{"formula": "a bilayer of α-In2Se3-type In2S3 (fourfold side up) on α-In2Se3-type In2S3 (fourfold side down) in AbBcA BaCcB stacking", "case": "under a vertical pressure of 2 GPa, sites lettered from the bottom, anions in capitals", "xc": "optB86b-vdW", "remark": "not checked against measurements; a layer's own planes slip at some shifts, so it may keep its form only by symmetry", "interlayer distance between facing atomic planes [Å]": 2.625, "change in electrostatic potential from the bottom vacuum to the top vacuum [mV]": 18.7, "in-plane rigid-layer mode frequency [cm^-1]": 21.8, "rigid-layer breathing mode frequency [cm^-1]": 37.0, "difference in mean electrostatic potential at the atomic sites (upper layer minus lower) [mV]": 18.1}